Calculated properties

1. Sn2LaCa3 (P-3m1): r²SCAN (remark: doubtful: the cell and its end members may not have kept one structure) energy of mixing from La2Sn and Ca2Sn in the P63/mmc structure 25.79 meV/atom